Simulation summary

At the HSE06 level, NaTlSe3 (Cm) shows a theoretical band gap of 1.09 eV.